Calculations on PdNi5Te6Se2 [R3m] (at 1 GPa) with DFT-PBEsol yield an electronic density of states near the Fermi level (within about 0.4 eV) of 0.592 states/eV per atom.
With DFT-r2SCAN, we obtain for TaW3Mo4Ru4Pt4 [Immm] (-4.5% biaxial strain in the (001) plane, other dimensions held) an electronic density of states near the Fermi level (within about 0.4 eV) of 0.577 states/eV per atom and a mean biaxial stress (tension positive) of -39.66 GPa.
With r2SCAN+D3(BJ)-ATM, we obtain for Mg4La4BiSb3O2 [Amm2] an electronic density of states near the Fermi level (within about 0.4 eV) of 0.434 states/eV per atom.
Calculations on Cr2TiNbN4 [P2/m] (↑↑↓) with DFT-r2SCAN yield an electronic density of states near the Fermi level (within about 0.4 eV) of 0.436 states/eV per atom, a near-EF spin polarization of -5.20 %, a highest spin moment of any atom of 2.574 μ_B and an E − E(FM start) of 68.25 meV per Cr atom.
With DFT-r2SCAN, we obtain for Sn6Cd2TeSe7 [I4/mmm] (same cell size and shape as Sn6Ge2TeSe7) an electronic density of states near the Fermi level (within about 0.4 eV) of 0.142 states/eV per atom.
With DFT-HSE06, we obtain for Sr2Ni4Mg3Zn3 [P2/m] an electronic density of states near the Fermi level (within about 0.4 eV) of 0.388 states/eV per atom.
Calculations on CaMnRuGe2 [I-4m2] (↑↑↓) with AM05 yield an electronic density of states near the Fermi level (within about 0.4 eV) of 0.677 states/eV per atom, a near-EF spin polarization of -3.61 %, a highest spin moment of any atom of 2.644 μ_B and an energy difference ΔE with respect to the FM-initialised solution of 140.6 meV per Mn atom.
Calculations on WNi2Si3 [Pmc21] ((100) biaxial strain, ε∥ = +1.5%, ε⊥ = 0) with SCAN+rVV10 yield an electronic density of states near the Fermi level (within about 0.4 eV) of 0.252 states/eV per atom.
Calculations on Pt5S3Se6Te [P3m1] with DFT (LDA) yield an electronic density of states near the Fermi level (within about 0.4 eV) of 0.289 states/eV per atom.
With DFT (LDA), we obtain for NbMo3Se7Te [P3m1] an electronic density of states near the Fermi level (within about 0.4 eV) of 0.267 states/eV per atom.
Calculations on Hf3Ti2Se9Te [P3m1] (ε_[11-20] = -1.5%, uniaxial) with HSE06+D3(BJ) (remark: doubtful: the average over energy may be far from the value at the Fermi level itself, and can even change the other way) yield an electronic density of states near the Fermi level (within about 0.4 eV) of 0.155 states/eV per atom.
Calculations on CaRhAs [P213] (under an applied pressure of 6 GPa) with DFT-PBEsol yield an electronic density of states near the Fermi level (within about 0.4 eV) of 0.335 states/eV per atom.
With DFT-r2SCAN, we obtain for RaSrCaFeS6 [F-43m] (collinear AFM, moments changing sign from one (111) plane to the next) an electronic density of states near the Fermi level (within about 0.4 eV) of 0.594 states/eV per atom and a highest spin moment of any atom of 2.526 μ_B.
Calculations on C6H14AgN4O12 [P-1] (+1% biaxial strain in the (001) plane) with r2SCAN+D3(BJ) (remark: doubtful: the average over energy may be far from the value at the Fermi level itself, and can even change the other way) yield an electronic density of states near the Fermi level (within about 0.4 eV) of 0.085 states/eV per atom.
Calculations on Hf2MnAu9 [P4/mmm] with optB86b-vdW yield an electronic density of states near the Fermi level (within about 0.4 eV) of 0.851 states/eV per atom, a near-EF spin polarization of -18.89 % and a highest spin moment of any atom of 4.053 μ_B.
Calculations on Ta3Co4Ge4 [Immm] with DFT (LDA) yield an electronic density of states near the Fermi level (within about 0.4 eV) of 0.606 states/eV per atom.
With DFT-HSE06, we obtain for BaCaCu8P4 [C2/m] (+0.75% (100) biaxial strain) an electronic density of states near the Fermi level (within about 0.4 eV) of 0.242 states/eV per atom.
With DFT-HSE06, we obtain for Sc2Ni9Ga [P4/mmm] (+2.4% biaxial strain in the (001) plane, other dimensions held) (remark: doubtful: the cell isn't fully relaxed) an electronic density of states near the Fermi level (within about 0.4 eV) of 0.303 states/eV per atom, a near-EF spin polarization of -21.35 %, a highest spin moment of any atom of 0.699 μ_B, an elastic strain energy of 15.97 meV atom⁻¹ and a mean biaxial stress (tension positive) of 6.048 GPa.
Calculations on Ba3CaRu2O9 [P-3m1] with DFT (LDA) yield an electronic density of states near the Fermi level (within about 0.4 eV) of 0.608 states/eV per atom.
Calculations on Ti3IrNi3Si5 [R3m] (+2% biaxial strain in the (0001) plane) with TM yield an electronic density of states near the Fermi level (within about 0.4 eV) of 0.504 states/eV per atom.
Calculations on Ca3LaRh4Sn8 [Cm] (under an applied pressure of 1 GPa) with DFT-r2SCAN yield an electronic density of states near the Fermi level (within about 0.4 eV) of 0.378 states/eV per atom.
With DFT-PBEsol, we obtain for Sn5SiGe6 [P3m1] an electronic density of states near the Fermi level (within about 0.4 eV) of 0.093 states/eV per atom.
Calculations on CrRhNi2 [F222] (-1.2% (001) biaxial strain) with LAK yield an electronic density of states near the Fermi level (within about 0.4 eV) of 0.980 states/eV per atom, a near-EF spin polarization of -26.50 % and a highest spin moment of any atom of 3.018 μ_B.
With DFT-HSE06, we obtain for LiGe6 [Cmcm] an electronic density of states near the Fermi level (within about 0.4 eV) of 0.264 states/eV per atom.
With DFT-HSE06, we obtain for Fe4GaAl5 [P4/mmm] (no spin) an electronic density of states near the Fermi level (within about 0.4 eV) of 0.366 states/eV per atom.
With DFT-PBEsol, we obtain for Ni4CoCu3O8 [R-3m] (on the lattice of Pd4CoCu3O8) an electronic density of states near the Fermi level (within about 0.4 eV) of 1.103 states/eV per atom, a near-EF spin polarization of -12.18 % and a highest spin moment of any atom of 0.364 μ_B.
Calculations on ZrCo2Ge3 [I4/mmm] (-1% (001) biaxial strain) with DFT-r2SCAN yield an electronic density of states near the Fermi level (within about 0.4 eV) of 0.566 states/eV per atom, an elastic strain energy of 2.641 meV atom⁻¹ and a mean biaxial stress (tension positive) of -2.532 GPa.
Calculations on La9Co2Sn3 [P-3m1] with SG4 yield an electronic density of states near the Fermi level (within about 0.4 eV) of 0.847 states/eV per atom.
Calculations on Fe2InGa3Se8 [C2] (no spin) with rev-vdW-DF2 yield an electronic density of states near the Fermi level (within about 0.4 eV) of 0.907 states/eV per atom.
Calculations on Fe13Ge3 [Pm-3m] (ε_[111] = +3%, uniaxial) with DFT-PBEsol yield an electronic density of states near the Fermi level (within about 0.4 eV) of 0.954 states/eV per atom, a near-EF spin polarization of -7.48 %, a highest spin moment of any atom of 2.496 μ_B and a longitudinal stress in uniaxial tension (+) or compression (−) of 8.869 GPa.
Calculations on LaMnSiN [P4/nmm] (spins ferromagnetic) with DFT-r2SCAN yield an electronic density of states near the Fermi level (within about 0.4 eV) of 0.548 states/eV per atom, a near-EF spin polarization of -32.34 % and a highest spin moment of any atom of 2.463 μ_B.
With rev-vdW-DF2, we obtain for NbW3S7Se [P3m1] (at 4 GPa) an electronic density of states near the Fermi level (within about 0.4 eV) of 0.221 states/eV per atom.